First-principles data

| Compound | Case | Functional | Remark | Result |
|---|---|---|---|---|
| a-HfO2 (6.7 OH/nm²) | reaction O-H* + Hf(MeCp)2Me(OMe) → O-Hf(MeCp)2(OMe)* + CH4 (Hf(MeCp)2Me(OMe) = methoxo(methyl)bis(methylcyclopentadienyl)hafnium) at a full inhibitor layer of trimethoxy(propyl)silane (bound by Si(nPr)(OMe)3 + H* → SiC5H13O2* + CH4O; 2.5 per nm²), 1.19 nm² cell, gas at 10 Pa | transition-state theory on HSE06-D3(BJ)//r2SCAN+rVV10 | not checked against measurements; from a constrained structure, not a true saddle; one patch of a glass that a learned potential made; with estimated vibrations | log10 of the rate constant of the reaction from the adsorbed state in s⁻¹ (250 °C) -35.7 |
| amorphous SiO2 with 4.1 OH per nm² | etch step (*O)3Si(OH) + HF(g) + H2O(g) → (*O)2SiF(OH) + *OH + H2O(g) (HF breaking the Si-O back bond, with H2O as the proton's relay), at a site where one Si atom starts bonded to O at 1.59, O at 1.61, O at 1.64, O at 1.65 Å, 1.45 nm² cell | ωB97M-V//r2SCAN+rVV10 | not checked against measurements; a better way to the gas may need less; one patch of a glass that a learned potential made; one site of one small amorphous model; the surface is metastable, as it has a lower form | desorption energy of the gaseous product 0.74 eV |
| gas-phase dissociative ionization e⁻ + CoCp(NH3) → CoCp⁺ + NH3 + 2 e⁻ | - | B2GP-PLYP-D3(BJ)//ωB97X-D3(BJ) | not checked against measurements | thermochemical threshold energy at 0 K 8.45 eV |
| NH2/NH-terminated amorphous Si3N4 (4.3 NH2/nm², 4.3 NH/nm²) | reaction N-[C4H8O]* + Hf(NEtMe)4 → N-Hf(NEtMe)3* + [C4H8O]NEtMe* (Hf(NEtMe)4 = tetrakis(ethylmethylamido)hafnium) at a full inhibitor layer of butanal (bound by butanal → C4H8O*; 0.9 per nm²), 1.16 nm² cell | rev-vdW-DF2//r2SCAN+rVV10 | not checked against measurements; an unconfirmed saddle; its edge-sharing tetrahedra may be unusually reactive; one patch of a glass that a learned potential made; the slab has a lower form | transition-state energy (relative to the separated reactants) 1.45 eV |
| the aqueous cleavage of the Si-N bond of Si(NH2)3-NH2 (a cluster model of silicon nitride) by water (helped by H3PO4) | 3 further explicit waters, etchant at 1 mol/L, associative path | DLPNO-CCSD(T)/CBS//B3LYP-D4 plus ωB97M-V/SMD solvation | this method missed its lab check; the change with temperature is unreliable; ωB97M-V's Si-N barriers are far below those from measured etch rates | log10 of the Eyring rate per bond in s⁻¹ (80 °C, 1 mol/L of etchant) 6.0; log10 of the Eyring rate per bond in s⁻¹ (160 °C, 1 mol/L of etchant) 6.3 |
| a-InGaZnO (In:Ga:Zn = 4:2:3) | O atom (bonded to 1 Ga and 2 Zn; to 1 In, 1 Ga and 1 Zn without the defect; 2.73 Å from the defect) at an O vacancy (charge +2; the missing O was bonded to 2 In, 1 Ga and 1 Zn; nearest metals Zn at 2.0 Å, In at 2.2 Å, Ga at 2.3 Å, In at 2.6 Å and Zn at 3.1 Å) | r2SCAN | such values missed their lab check; a learned potential made the glass | quadrupole coupling C_Q of ¹⁷O 4.56 MHz; field-gradient asymmetry η 0.55 |
| gaseous GeF(OH)2⁻ | singlet, anion of: fluorodihydroxogermanium | ωB97X-D3(BJ) | - | Ge-F distance 1.864 Å; shortest Ge-O distance (center to ligand) 1.857 Å; longest Ge-O distance (center to ligand) 1.877 Å; smallest F-Ge-O angle 90 degrees; largest F-Ge-O angle 98 degrees; O-Ge-O angle 96 degrees |
| the gas-phase dissociative ionization e⁻ + Ir(Me-amd)(CO)2 → Ir(CO)2 + Me-amd⁺ (rearranged) + 2 e⁻ | Me-amd: N,N'-dimethylacetamidinato | B2GP-PLYP-D3(BJ)//ωB97X-D3(BJ) | not checked against measurements | thermochemical threshold energy at 0 K 12.76 eV |
| [RhCl(PF3)2]2 + CH3CH(CH3)OH thermal ALD of Rh on an Rh(111) substrate | doses: 10 Pa for 2 s then 100 Pa for 10 s, with 5 s purges | a mean-field microkinetic model on rev-vdW-DF2 (worse than guessing on published processes) | this model missed its lab check; no growth of Rh; that may be false, as this functional puts deposition too far uphill | net Rh growth per cycle (100 °C) 0.00 atoms/nm²; net Rh growth per cycle (300 °C) 0.016 atoms/nm² |
| dissociative ionization of gaseous BHBr2 into BHBr + Br⁺ + 2 e⁻ by electron impact | - | r2SCAN-D4//ωB97X-D3(BJ) | not checked against measurements | thermochemical threshold energy at 0 K 16.13 eV |
| pristine TiN(100) | C atom (in C3H5O2; bonded to 3 H and C) of reacted EtCOOH (split into C3H5O2 (on Ti) and H (on Ti)), coverage 0.86 per nm² | r2SCAN on r2SCAN+rVV10 geometries | other products may be lower; the hole is probably overscreened in this small cell; a charge-transfer final state, so the main line may lie higher | Bader charge of C (with the core hole, counting its charge) -1.19 e; adsorbate's gain of Bader electrons with the core hole (which overstates the charge transfer) 0.58 |
| SiH2I2 on clean NiAl(110) | coverage 1.08 per nm², intact | rev-vdW-DF2 | the same calculation in r2SCAN+rVV10 missed its lab check; partly dissociated, with a bond stretched by over 18% | adsorption energy (negative if bound) -1.92 eV |
| gaseous SiH2Cl | name: chlorosilyl radical | ωB97M-V//ωB97X-D3(BJ) | not checked against measurements | vertical ionization energy 8.71 eV; vertical electron affinity 1.18 eV; anion vertical detachment energy 2.54 eV |
| one adsorbed molybdenum atom on a dimerized Si(100)-(2×1) surface whose dimer atoms each carry a single hydrogen atom | including any reaction with the surface | rev-vdW-DF2 | the same calculation in r2SCAN+rVV10 missed its lab check; an atom lies within the surface; it reacts with the surface, and a lower structure may well be missing | binding energy against the free atom (positive if bound) 3.34 eV |
| amorphous In-Zn-O with In:Zn = 1:3 | In atom (neighbours O at 2.07, 2.10, 2.13, 2.19 and 2.27 Å; nearest metal Zn at 2.98 Å; 4.03 Å from the defect) at an O vacancy (charge +1; the missing O was bonded to 2 In and 2 Zn; nearest metals Zn at 1.8 Å, In at 2.1 Å, Zn at 2.2 Å, In at 2.9 Å and Zn at 3.0 Å) | r2SCAN | not checked against measurements; a learned potential made the glass; it may ionize in a larger cell; this method's Ga and In couplings were 30 to 70% too small in two measured radicals; the isotropic part lacks core polarization; this form is never the stable one in HSE06 | isotropic ¹¹⁵In hyperfine coupling 53.6 MHz; principal ¹¹⁵In hyperfine value (smallest in size) 51.9 MHz; principal ¹¹⁵In hyperfine value (middle in size) 52.4 MHz; principal ¹¹⁵In hyperfine value (largest in size) 56.5 MHz |
| reaction CH3NH* → CH2NH* + H* on θ-CuAl2(001) | - | non-spin-polarized r2SCAN+rVV10//rev-vdW-DF2 | the same calculation in rev-vdW-DF2 missed its lab check; these minima needn't be the lowest | forward barrier from the local minimum just before the transition state 0.785 eV; reverse barrier from the local minimum just after the transition state 0.011 eV |